La on a Hf site at the (-111) twin boundary of monoclinic HfO2, substituting for Hf 1.0 Å from the boundary plane, charge state -1, 1 solute per 1.32 nm²
functional: r²SCAN
remark: not checked against measurements; no finite-size charge correction; the two grains differ in potential
segregation energy from a substitutional site in bulk HfO2 (negative if bound): -1.26 eV